[DD-r2SCANH with spin-orbit coupling] SnGe2Si (I-42d): theoretical band gap = 0.81 eV
[HSE06] Zn3BeTe4 (R3m): theoretical band gap = 2.66 eV
[HSE06] Cu2Sc2O5 (Pna21): theoretical band gap = 3.51 eV
[DD-RSH-CAM with spin-orbit coupling] orthorhombic PbCsBr3 (Pnma): theoretical band gap = 2.31 eV
[r²SCAN] CoScP (Pnma): theoretical band gap = 0.00 eV
[r²SCAN] Mg2Cu8GdKSi4Te4Se12 (Pm): theoretical band gap = 0.98 eV
[r2SCAN+rVV10] Bi17GdTe17Se18S (P1): theoretical band gap = 0.15 eV
[DD-r2SCANH with spin-orbit coupling] LiCuTe (F-43m): theoretical band gap = 2.20 eV
[HSEsol] Ba24Sb7H(BO3)8 (Cm): theoretical band gap = 0.84 eV
[HSE06] LiY7Cu16O32 (P1): theoretical band gap = 1.54 eV
[HSE06] Tl10Sr12O17 (C2/m): theoretical band gap = 2.80 eV
[r²SCAN] Al4Nb2La (I4/mmm): theoretical band gap = 0.00 eV
[HSE06] LiSiB6 (Cmce): theoretical band gap = 2.36 eV
[r²SCAN] CoRuSiP (Pmn21): theoretical band gap = 0.00 eV
[r²SCAN] Ta8SbSe (P4): theoretical band gap = 0.00 eV
[HSE06] RhAg2GdC16N12 (Pm): theoretical band gap = 1.91 eV